Calculated properties

Compound & Symmetry & Functional & Remark & Calculated band gap [eV] \\
\hline
In$_3$AlAs$_4$ & P$\bar{4}$3m, cubic & HSE06 & - & 1.03 \\
KBiMgCl$_6$ & P$\bar{3}$1c, trigonal & r2SCAN+rVV10 & - & 4.38 \\
MgZnSn2As4 & I-4 & G0W0 with spin-orbit coupling & - & 0.95 \\
ReP4 & P-1 & r2SCAN & - & 0.00 \\
Ba$_5$Sb$_2$O$_2$ & P4/mmm, tetragonal & HSE06 & - & 0.88 \\
KGdCu$_2$P$_2$ & P$\bar{3}$m1, trigonal & r2SCAN & - & 0.00 \\
Cu$_2$MgSiSeS$_3$ & Cm, monoclinic & HSE06 & - & 2.73 \\
InSbS2 & Pm & r2SCAN+rVV10 & - & 0.50 \\
Cu$_2$ZnSiTe$_2$S$_2$ & C2, monoclinic & TASK & - & 1.61 \\
CdGa2GeN4 & I-42m & G0W0 with spin-orbit coupling & - & 2.59 \\
BiSb$_3$Te$_3$ & R$\bar{3}$m, rhombohedral & HSE06 & - & 0.00 \\
PrIrAl$_4$Si$_2$ & P4/mmm, tetragonal & r2SCAN & 4f levels left out & 0.00 \\